First-principles data

Pd4Cu5Au (space group P4/mmm); DFT-r2SCAN; Bader volume averaged over Pd sites 15.6 Å^3; Bader volume averaged over Cu sites 10.8 Å^3; Bader volume averaged over Au sites 17.7 Å^3
Mg2RhSi2 (space group C2/m); DFT-r2SCAN; Bader volume averaged over Mg sites 6.3 Å^3; Bader volume averaged over Rh sites 24.5 Å^3; Bader volume averaged over Si sites 23.2 Å^3